First-principles data

compound	space group	functional	remark	formation energy [eV atom⁻¹]
Ti4RhAu	P4/mmm, No. 123	DFT-PBEsol	-	-0.50
GeSnSSe	Cm, No. 8	vdW-DF-cx	-	-0.50
HfZrIr4Ga2	Cmmm, No. 65	DFT-HSE06	-	-0.98
Nb4Se7S	P3m1, No. 156	rev-vdW-DF2	doubtful: it includes the strain energy of another functional's geometry	-0.87
Pb3Mg2S3Se2	R3m, No. 160	DFT-HSE06	-	-0.89
AgZn2AlTe4	I-42m, No. 121	DFT-r2SCAN	-	-0.50
LuSeF	P-6m2, No. 187	DFT-HSE06	doubtful: it includes the strain energy of another functional's geometry	-2.95
Tl2NbIO6	R3m, No. 160	DFT-PBEsol	-	-1.29
Cs2InSb	Amm2, No. 38	SCAN+rVV10	-	-0.44
LiNaMoSe4	I-4	DFT-r2SCAN	-	-0.75
Mg3PI3	Pm, No. 6	PET-MAD-S 1.6+D3(BJ) (machine-learned potential)	-	-1.16
InWN3	R3c, No. 161	SCAN	doubtful: it includes the strain energy of another functional's geometry	-0.14
ScTaTi2P2	I4mm, No. 107	DFT-HSE06	doubtful: it includes the strain energy of another functional's geometry	-1.12
Ag2Ni3Zn	P4/mmm, No. 123	PET-OMat-S (machine-learned potential)	-	0.09
BaAu3Ag2	P6/mmm, No. 191	DFT-r2SCAN	-	-0.38
Zr2HfS2Se4	P3m1, No. 156	r2SCAN+rVV10	-	-1.67
PdNiCuAl	I-4m2	rMS-RPBEl	-	-0.51
Ag2MnPbTe4	I-42m, No. 121	SevenNet-l3i5 (machine-learned potential)	-	-0.13
LaSc2H3At6	Cm	BEEF-vdW	-	-1.04
RhCu2	Fd-3m, No. 227	DFT (LDA)	doubtful: it includes the strain energy of another functional's geometry	0.17
GeSi9	I-4	DFT-PBEsol	-	0.00
ZnCd2HgSe4	Cm, No. 8	DFT-PBEsol	-	-0.48
SrPbFeNbO6	F-43m, No. 216	DFT-PBEsol	not the ground state	-2.16
SrGa2Ge2O8	P-3, No. 147	SevenNet-l3i5 (machine-learned potential)	-	-2.00